Simulation summary

Formula, Symmetry, Case, Theory, Remark, Result
WVO4, "Pmn21, #31", "(1 0 0) slab, 7.0 Å thick film", r2SCAN+rVV10, -, work function φ 4.19 eV
V3Mn2Al2, "R-3m, #166", -, DFT-PBEsol, -, N(E) within ~0.2 eV of EF 0.698 states/eV per atom; spin polarization P close to the Fermi level -36.99 %; Hill-averaged shear modulus GH 101.2 GPa; VRH Young's modulus 258.2 GPa; elastic stiffness c11 347.0 GPa; elastic stiffness c12 130.0 GPa
Li2CuRhO4, "P2/m, #10", "Au on the Cu site, 1 in every 4 substituted", DFT-r2SCAN, doubtful, substitution energy E_sub 1.68 eV
Ag2TlAsS4, "I222, #23", "(0 1 0) slab, 13.6 Å thick film", SCAN+rVV10, "doubtful: the cells may differ in a second way, such as a distortion that only some of them made, so their differences needn't come from the stated change", electron affinity χ 4.26 eV
CrAu8Ag2, "P-1, #2", -, HISS, not the ground state, net spin moment 0.41 μ_B/atom
LaZrN2, "R-3m, #166", "C on the N site, 1 in every 14 substituted", DFT (LDA), doubtful: it includes the strain energy of another functional's geometry, substitution energy E_sub 3.34 eV
Pd4Ni2Ge2Si, "Amm2, #38", "Ir on the Pd site (site 1 of 3), 1 in every 16 substituted", DFT-PBEsol, -, substitution energy E_sub 0.76 eV
PdGeSe3, "C2/m, #12", "Al on the Ge site, 1 in every 6 substituted", r2SCAN+rVV10, -, lattice constant a 14.62 Å; b 3.646 Å; c-axis length 9.360 Å; average distance from the impurity site to the 4 nearest atoms 2.389 Å; volume change per atom -1.538 %
TiAl5, C2/m, "In substituting for Al (site 1 of 3), 1 in 30", DFT-r2SCAN, -, lattice constant a 5.041 Å; b 8.539 Å; c-axis length 4.855 Å; average distance from the impurity site to the 12 nearest atoms 2.899 Å; volume change per atom 1.424 %
MgHg2Te3, Imm2, "(100) surface, 9.2 Å film", DFT-r2SCAN, -, calculated VBM–CBM gap 1.47 eV
SrGaSi, "P-6m2, #187", "Ge on the Ga site, 1 in every 8 substituted", DFT-HSE06, -, substitution energy E_sub 0.52 eV
Zn4Al3, "P63/m, #176", -, DFT-HSE06, -, N(E) within ~0.4 eV of EF 0.316 states/eV per atom